Formula; System; Method; Remark; Result
Zn on Al's site near the interface of amorphous Al2O3 on amorphous In3GaZn2O8; 1.2 Å into the amorphous Al2O3 from interface 2, at a site bonded to 4 O; HSE06; "one site in one model; a metastable level; involves a charge at which the stack's own anions bond to each other; this method missed its lab check"; "Fermi level above the amorphous In₃GaZn₂O₈ VBM at which charge states +1 and 0 have equal formation energy 0.88 eV; trap depth below the conduction band of amorphous In₃GaZn₂O₈, +1/0 transition 1.38 eV; Fermi level above the amorphous Al₂O₃ VBM at which charge states +1 and 0 have equal formation energy 1.33 eV; trap depth below the conduction band of amorphous Al₂O₃, +1/0 transition 4.10 eV"
interstitial oxygen near the interface between amorphous HfO₂ and the underlying amorphous In₃GaZn₂O₈; 5.1 Å into the amorphous HfO2 from interface 1, bonded to 3 Hf + 1 O at charge +2, bonded to 3 Hf at charge -2; TASK; "one site in one model; the glass itself may hold the carrier; includes a wider rearrangement of the stack; the defect moves or rebonds away from this site; the same calculation in HSE06 missed its lab check"; Fermi level above the amorphous In₃GaZn₂O₈ VBM at which charge states 0 and -2 have equal formation energy 0.24 eV